Computed values

ordered W₀.₅Mo₀.₅SeTe (P3m1, trigonal), neutral molybdenum on the tungsten site, (0001) biaxial strain ε = +2.25%, 24-atom cell, relative to the pure elements; rev-vdW-DF2; energy of formation: -0.53 eV
GaAlN2 (P3m1), Pb substituting for Ga (site 1 of 2), 25% Pb; PBE+D3 (remark: doubtful); total spin magnetic moment of the cell: 0.062 μB; largest local spin magnetic moment μ_spin: 0.022 μB